Simulation summary

compound	space group	system	functional	result
MgCd2Y3Au2Ag	Amm2	-	rMS-RPBEl	electronic density of states near the Fermi level (within about 0.4 eV) 0.667 states/eV per atom; enthalpy of mixing ΔH_mix from the P-62m end members Mg3Y3Au2Ag and Cd3Y3Au2Ag -11.30 meV atom⁻¹
monoclinic BrHORb2(010)	P21/m, #11	6.6 Å film	HISS	computed bandgap 4.9 eV
Ag2CO3	P21/m	Co substituting for C, 1 in 6	GGA-PBEsol	substitution energy E_sub 3.2 eV
monoclinic Cd4HgSeTe4	Cm, #8	-	HSE	mean atomic volume 34 Å^3/atom